Computed values

[rev-vdW-DF2] α-cristobalite SiO2(101) slab bearing 4.9 single silanols (≡Si-OH) per square nanometer of surface, band of the O-H stretch of weakly hydrogen-bonded OH bonded to Si (one mode per cell) at the reacting site after the step Zn-O-H* + Hf(NMe2)4 → Zn-O-Hf(NMe2)3* + HNMe2 (earlier: ZnMe2 binds at O-H and loses Me as CH4, then H2O replaces the grafted group's Me with OH, releasing CH4), 1.6 nm² surface cell (remark: not checked against measurements; the product may have lower forms): IR intensity per cell with the field normal to the surface = 16 km/mol